DFT results

With WC, we obtain for Mg3Rh2Cu (Cmmm, No. 65) a theoretical band gap of 0.00 eV.
With PET-MAD-S 1.6 (machine-learned potential), we obtain for SnSi7 (P-4m2) (+1% biaxial strain in the (001) plane) a volume of 22.0 Å³ per atom.
Calculations on Zn2SnSiAs4 (I-42m, No. 121) (-1.6% (001) biaxial strain) with PET-OMAD-S (machine-learned potential) (remark: without LO-TO splitting) yield a highest zone-center phonon frequency of 407 cm⁻¹.
With r²SCAN, we obtain for In5Ga2AsSb6 (R3m, No. 160) a formation energy of -0.24 eV per atom.
Calculations on Rb2TlKH4 (Cmmm, No. 65) with LDA yield a formation energy of -0.11 eV per atom.
With PET-OMat-S (machine-learned potential), we obtain for Ca2Ni3 (P-3m1, No. 164) (remark: without LO-TO splitting) a highest zone-center phonon frequency of 281 cm⁻¹.
With r²SCAN, we obtain for GaAl2NP2 (P3m1) (-1% biaxial strain in the (0001) plane) an energy relative to the unstrained cell of 2.488 meV/atom and a mean in-plane stress, positive in tension of -2.329 GPa.
Calculations on 1T-palladium diselenide (pressure: 1 GPa) with vdW-DF-C09 yield a lowest optical phonon at the zone centre (negative if imaginary) of 126.9 cm⁻¹.
Calculations on Pd4Cu2InSn (Cmmm, No. 65) with mBEEF yield a density of states within about 0.4 eV of the Fermi level of 0.305 states/eV per atom.
Calculations on Mn3FeB4 (Pm, No. 6) with r²SCAN yield a lattice constant a of 4.091 Å, a lattice constant b of 2.943 Å, a lattice constant c of 5.495 Å, a density of 6.624 g/cm³, a mean distance to the nearest neighbour of 1.973 Å and a β of the conventional cell of 90.04 °.
With r2SCAN+D3(BJ), we obtain for GeSnS3Te (P3m1) (-0.5% biaxial strain in the (0001) plane) a lowest optical phonon at the zone centre (negative if imaginary) of 26.07 cm⁻¹.
Calculations on Rh3Pd3Zn3InGa2 (Cmm2) (at 8 GPa) with MACE-MPA-0 (machine-learned potential) yield a lowest optical phonon at the zone centre (negative if imaginary) of 60.74 cm⁻¹.